Simulation summary

LDA run on NbCdI₄ in C2/m finished: D(E) averaged from about 0.2 eV below to about 0.2 eV above E_F = 0.671 states/eV per atom
LDA run on CrMoO3 in R-3c finished: D(E) averaged from about 0.2 eV below to about 0.2 eV above E_F = 0.845 states/eV per atom, spin polarization ratio near the Fermi energy = 15.69 %, max. atomic spin moment m_s = 3.422 μ_B
r²SCAN run on UCu2P2O10 in C2/m, +2% biaxial strain in the (010) plane finished: max. atomic spin moment m_s = 0.714 μ_B, energy relative to the unstrained structure = 4.768 meV atom⁻¹, average in-plane normal stress (+ tensile, − compressive) = 2.865 GPa
rev-vdW-DF2 run on epsilon-tellurium tetraiodide, under biaxial strain of +2.4% in the (001) plane, other dimensions fixed finished: direction-averaged hole mass m_h (harmonic mean) = 1.567 mₑ, energy relative to the unstrained structure = 3.238 meV atom⁻¹, average in-plane normal stress (+ tensile, − compressive) = 0.510 GPa
MACE-MPA-0 (machine-learned potential) run on BaYTi2O6 in P4/mmm finished: wavenumber of the lowest-lying optical phonon at the Brillouin zone centre (negative if imaginary) = -116.8 cm⁻¹
HSE run on MgCdS2 in P3m1, -1% biaxial strain in the (10-10) plane finished: average volume per atom = 23.9 Å^3/atom
r²SCAN run on ordered Sr₂InZn₃Sn₁.₅Ge₂.₅ in Fmm2, (001)-plane biaxial strain: -0.75% finished: average volume per atom = 22.9 Å^3/atom
TPSS run on TiNiB in P3̄m1 finished: D(E) averaged from about 0.2 eV below to about 0.2 eV above E_F = 0.591 states/eV per atom